{"compound": "surface step SiCl2F(ads) → SiClF(ads) + Cl(ads) on CsCl-structured RuSi(110) with mixed Ru/Si termination", "method": "RPBE//rev-vdW-DF2", "remark": "not checked against measurements", "ΔE_rxn (species adsorbed separately) [eV]": 0.48}
{"compound": "benzene adsorbed on amorphous Al2O3 with 7.2 OH per nm²", "system": "coverage 0.90 per nm², intact", "method": "r2SCAN+rVV10", "remark": "one small patch, and a learned potential made the glass; the surface is metastable, as it has a lower form", "net QTAIM charge of the adsorbate [e]": 0.03, "vacuum energy level shift on adsorption [eV]": -0.08}
{"compound": "Mg solute at the Σ3 (111)[1-10] STGB in fcc Cu", "system": "substituting for Cu 2.1 Å from the boundary plane, one solute atom per 0.66 nm²", "method": "r²SCAN", "remark": "this method missed its lab check", "ΔE_seg (bulk Cu substitutional reference, negative = exothermic segregation) [eV]": 0.01}
{"compound": "rutile TiO2 with 2 Sc for Ti and 1 O vacancy in 12 formula units", "system": "lowest arrangement found, stress-free, space group Pm, the ideal rutile cell's axes a ≤ b, single domain at 0 K and fixed strain", "method": "DFT-LDA", "remark": "the same calculation in r2SCAN+rVV10 missed its lab check; the rutile cell can't hold a distortion that may lower it; the cell is polar, so this may be a frozen ferroelectric's response; undoped rutile TiO2 comes out much too soft", "smallest eigenvalue of the static dielectric tensor": 56.7, "intermediate principal static dielectric constant": 67.4, "largest principal static dielectric constant": 104}
{"compound": "interstitial C atom beneath the PtSi(011) surface with Si termination", "system": "axes b < a < c, 1.3 C atoms/nm², most stable site up to 2.37 Å deep", "method": "rev-vdW-DF2", "remark": "a host atom moved far off its site", "vibrational wavenumber of C in the frozen host (lowest of its three modes) [cm⁻¹]": 473, "middle of three vibrational eigenfrequencies with only the C atom free to move [cm⁻¹]": 633, "vibrational wavenumber of C in the frozen host (highest of its three modes) [cm⁻¹]": 746}
{"compound": "B11 TiAu", "space_group": "P4/nmm", "system": "r2SCAN structure", "method": "GGA-PBEsol", "⟨vF⟩ [×10⁵ m/s]": 4.47}
{"compound": "hydroxylated α-cristobalite SiO2(101) (single silanols, 4.9 OH/nm²)", "system": "surface O atom (bonded to Si; accepting an H bond from N, accepting 2 H bonds from O; 0.1 Å below the adsorbate-free surface's top heavy atom) beside reacted HNEtMe (turned into C3H10N (with H from the slab, with no bond to the surface)), coverage 0.61 per nm²", "method": "r2SCAN on r2SCAN+rVV10 geometries", "remark": "other products may be lower", "O Bader charge (ground state) [e]": -1.53, "q_Bader(O) with the core hole (hole charge included) [e]": -0.85}
{"compound": "strontium-doped HfO2 in the polar Pca2_1 phase, Sr on 3.12% of cation sites with compensating V_O on 1.56% of O sites", "system": "(111) film at +3% biaxial strain, one quasi-random Hf31SrO63 cell, uniform polarization reversal with oxygen crossing the cation planes, through Pbcm", "method": "DFT-LDA", "remark": "the same calculation in r2SCAN+rVV10 missed its lab check; real films switch at far lower fields", "intrinsic coercive field from max. dE/dP along the path, forward switching [MV/cm]": 20.8, "backward-switching intrinsic Ec, from the steepest gradient of the energy–polarization path [MV/cm]": 18.9}
{"compound": "Ga2O3 (amorphous)", "system": "Ga atom (neighbours O at 1.92, 1.97, 1.97, 2.00, 2.01 and 2.12 Å; nearest metal Ga at 2.89 Å; 3.63 Å from the defect) at interstitial H (charge +1; as a hydroxyl; nearest metals Ga at 2.4 Å, Ga at 2.5 Å, Ga at 2.8 Å, Ga at 3.3 Å and Ga at 3.3 Å)", "method": "LAK on r2SCAN geometries", "remark": "such values missed their lab check; a learned potential made the glass; includes a lasting rearrangement of the glass", "⁷¹Ga NMR quadrupolar coupling parameter C_Q [MHz]": -11.1, "asymmetry parameter η of the electric field gradient tensor": 0.55}
{"compound": "reaction NbCp(CO)4* + H* → Nb(CO)4* + CpH* on Si-terminated NbSi2(10-12)", "method": "harmonic transition-state theory on RPBE//rev-vdW-DF2", "remark": "the saddle is only one stage's, and another may be higher; the barrier may be far too high, as the path may not begin at the reactant's lowest pose; DFT didn't follow the whole path", "log10 of the forward rate constant in site⁻¹ s⁻¹ at 200 °C and unit coverages": -3.8, "log10 of the forward rate constant in site⁻¹ s⁻¹ at 300 °C and unit coverages": -0.7, "log10 of the forward rate constant in site⁻¹ s⁻¹ at 400 °C and unit coverages": 1.5}
{"compound": "a-InGaO (In:Ga = 2:1)", "system": "O atom (bonded to 1 In and 2 Ga at 1.85 to 2.12 Å), defect-free, quenched sample 1", "method": "r2SCAN with semicore states", "remark": "such values missed their lab check; a learned potential made the glass", "C_Q (e²qQ/h) of ¹⁷O [MHz]": 6.02}
{"compound": "O at the grain boundary of a Σ5 (001) twist bicrystal of fcc Rh", "system": "substituting for Rh, 1.38 solute atoms per nm²", "method": "PBEsol + Landauer transport", "remark": "the same calculation in r2SCAN missed its lab check on pure metals' clean boundaries; the solute changed the boundary's structure; may not be converged", "change in specific resistance relative to the clean grain boundary [fΩ m²]": 0.038, "area-specific resistance [fΩ m²]": 0.460, "electron reflection coefficient R (mean) [%]": 52.1, "Landauer conductance per unit cross-sectional area [×10¹⁵ S/m²]": 1.133}
{"compound": "adsorbate-free Pt(111)", "system": "Mo atom (in Cl2MoO; bonded to O and 2 Cl, and to 3 Pt of the surface) of the adsorbed product of the step MoO2Cl2 → MoOCl2* + O*, coverage 0.94 per nm²", "method": "RPBE ΔSCF on r2SCAN+rVV10 geometries", "remark": "not checked against measurements; the program warned about the relaxation's electronic state; the product may have lower forms; less sure for a transition metal in a compound", "binding-energy shift ΔEB of the Mo 3d5/2 level from that of Mo bound to 2 O and 2 Cl in gaseous MoO2Cl2 after addition of the adsorbate-free surface's work function φ [eV]": -4.22}
{"compound": "perovskite NaTaO3", "system": "(001) film at +1% biaxial strain, space group P21/m, pseudocubic axes a ≤ b", "method": "PBEsol on r2SCAN+rVV10 geometries", "remark": "not checked against measurements", "mean Z*aa(O) [e]": -3.15, "mean Born effective charge Z*bb of O [e]": -3.15, "⟨Z*cc⟩ of O [e]": -3.14}
{"compound": "InGaZnO4 (amorphous)", "system": "O atom (bonded to 1 In and 3 Zn; 3.15 Å from the defect) at interstitial H (charge -1; as H on metal; nearest metals Zn at 1.7 Å, Zn at 1.7 Å, Ga at 2.8 Å, Zn at 3.4 Å and Ga at 3.5 Å)", "method": "LAK on r2SCAN geometries", "remark": "such values missed their lab check; a learned potential made the glass; usually not the lowest form at this charge; includes a lasting rearrangement of the glass", "C_Q (e²qQ/h) of ¹⁷O [MHz]": -2.55}
{"compound": "Y4PdGa12", "space_group": "Im-3m", "system": "r2SCAN structure", "method": "r²SCAN", "product of bulk resistivity and electron mean free path, ρ₀λ, for constant mean free path [×10⁻¹⁶ Ω m²]": 25.9}